1. Li2SrGeS4 in I-42m: hybrid DFT (HSE06) calculated lowest direct bandgap 3.174 eV; vs observed: band gap 3.75 eV (tetragonal)